{"formula": "Sr-Ir-Cd compound Sr₂IrCd", "sg": "Cm", "case": "biaxial ε∥ = +1.5%, (001) plane", "xc": "MACE-MPA-0 (machine-learned potential)", "remark": "without LO-TO splitting", "top zone-centre optical mode [1/cm]": 155}